Calculated properties

DFT (r2SCAN) run on (001) Ba3Sb2O6 surface (space group No. 2) finished: adsorption energy of H2O on a metal or metalloid ion = -0.65 eV, adsorption energy of CO on a metal or metalloid ion = -0.17 eV, adsorption energy of CO on a metal or metalloid ion less that of H2O = 0.48 eV
DFT (r2SCAN) run on (001) CuCdVO4 surface (space group No. 63), on: cation finished: adsorption energy of H2O on a metal or metalloid ion = -1.47 eV, adsorption energy of NH3 on a metal or metalloid ion = -1.71 eV, adsorption energy of H2O on a metal or metalloid ion less that of NH3 = 0.24 eV